formula & symmetry & system & functional & remark & result \\
\hline
CdTe & F-43m, no. 216 & in tension along [211], other stresses relaxed & DFT-PBEsol & - & true stress at 15% tensile strain 5.81 GPa; true stress at 17.5% tensile strain 6.44 GPa; true stress at 20% tensile strain 6.72 GPa; true stress at 21.2% tensile strain 6.70 GPa; true stress at 21.9% tensile strain 6.65 GPa; true stress at 22.5% tensile strain 6.42 GPa \\
nonpolar orthorhombic Pbcn ZrO2 co-doped with 3.12% Sc on the cation sublattice and 1.56% Cl on the anion sublattice & - & stress-free, one quasi-random Zr31ScO63Cl cell & HSE06 on r2SCAN+rVV10 geometries & not checked against measurements & HOMO energy relative to the polar Pca2_1 phase, anion-aligned -0.26 eV; E_CBM − E_CBM(polar Pca21 phase), aligned at the anions 0.10 eV \\
Mo60Si15O25 with an amorphous structure & - & melt-quenched, atoms at rest & r2SCAN + Kubo-Greenwood on PBEsol geometries & this method missed its lab check on glasses; a learned potential made the glass & residual (temperature-independent) part of the resistivity 243 μΩ·cm \\
monoclinic HfO2 & - & W_Hf-H_i, net spin 1 μB at charge -2 and 0 μB at charge -3 & DD-r2SCAN & such values missed their lab check & Franck–Condon relaxation energy in charge state -2 after a vertical transition from charge state -3 0.94 eV; SHR in charge state -2, from the geometry of charge state -3 26; effective phonon energy ħΩ in charge state -2, along the -2/-3 configuration coordinate 29 meV; Franck–Condon relaxation energy in charge state -3 after a vertical transition from charge state -2 0.90 eV; SHR in charge state -3, from the geometry of charge state -2 24; effective phonon energy ħΩ in charge state -3, along the -2/-3 configuration coordinate 30 meV \\
(2×1) Ge(100) with one fluorine atom chemisorbed on each atom of the surface dimers & - & etch step (*Ge)GeF3 + F2(g) → *GeF + GeF4(g) (F2 breaking the last Ge-Ge back bond; once the site has reacted with 2 F2), 1.28 nm² cell & r2SCAN+rVV10 & may include the relief of strain in an etched pit & Δμ per cell along the outward normal (final minus initial surface, any gaseous product removed) 0.11 e Å \\
α-Al2O3 & R-3c, no. 167 & Y_Al-Zr_Al, charge -1, spin 1, about C1 symmetry, nucleus: Zr with 6 O at 2.09 to 2.22 Å, part of the defect and with the most spin & PBEsol on HSE06 geometries & not checked against measurements; the sign means little, as η is near 1 & e²qQ/h (⁹¹Zr) -28.1 MHz \\
RuH2(PF3)3(a) → RuH(PF3)3(a) + H(a) on RuAl(110)-Al/Ru & - & - & harmonic transition-state theory on rev-vdW-DF2 & this method missed its lab check on barriers & log10 k_fwd (s⁻¹) at 200 °C 13.0; log10 k_fwd (s⁻¹) at 300 °C 13.1; log10 k_fwd (s⁻¹) at 400 °C 13.1; 300 °C reverse rate constant per site at unit coverages, log10(k/s⁻¹) 10.5 \\
β-Si3N4(0001) with 6.0 NH2 and 6.0 NH per nm² & - & band of the N-H stretch of hydrogen-bonded NH bonded to two Si (one mode per cell) at the reacting site after the step N-H* + HfBr4 → N-HfBr3* + HBr, 1.5 nm² cell & rev-vdW-DF2 & such values missed their lab check in r2SCAN+rVV10; the product may have lower forms & harmonic frequency 2968 1/cm \\
clean, distorted cubic TaN(100) surface & - & Cl atom (bonded to W, and to Ta of the surface; Cl-W 2.43 Å, Cl-surface Ta 2.41 Å; one of 2 alike) of intact adsorbed WCl5, coverage 0.65 per nm² & RPBE ΔSCF on r2SCAN+rVV10 geometries & its lab check passed, but had no case like this; the thin slab distorts; the surface is metastable, as it has a lower form; the slab is probably too thin, so it may be 0.4 eV off & binding energy of the Cl 2p3/2 photoemission line (zero at the Fermi level, calibrated using one measured line) 199.51 eV \\
amorphous InZnO_x (In/Zn = 1/1) & - & In atom (bonded to 5 O; 3.39 Å from the defect) at interstitial H (charge -1; as H on metal; nearest metals In at 1.9 Å, Zn at 2.0 Å, In at 2.2 Å, In at 3.0 Å and In at 3.4 Å) & DFT-r2SCAN & such values missed their lab check, which had only other elements; a learned potential made the glass; usually not the lowest form at this charge; includes a lasting rearrangement of the glass & ¹¹⁵In NMR quadrupolar coupling parameter C_Q -158 MHz; EFG tensor asymmetry 0.56 \\
O vacancy with added NH near the interface of HfO2/SiO2 on Si(001) (model 2) & - & 0.0 Å into the Si from interface 1, the upper (001) face of Si against SiO2 & DFT-r2SCAN & one site in one model; one charge is only metastable; the passivant doesn't stay bonded at the defect; the same calculation in HSE06 missed its lab check & trap energy ET − EV for the +1/0 transition, referenced to the Si valence band -1.52 eV; trap energy ET − EV for the 0/-1 transition, referenced to the Si valence band 2.38 eV; trap energy ET − EV for the 0/-2 transition, referenced to the Si valence band 1.70 eV; trap energy ET − EV for the -1/-2 transition, referenced to the Si valence band 1.02 eV \\
reaction Cu(hfac)(cod)* → Cu(cod)* + hfac* on Al/Cu-terminated θ-CuAl2(101) & - & cod: 1,5-cyclooctadiene, hfac: hexafluoroacetylacetonate & rev-vdW-DF2 & this method missed its lab check; it probably has a faster way to split & barrier height from the adsorbed reactant to the transition state 0.37 eV; saddle-point energy with respect to the gaseous reactant -2.06 eV \\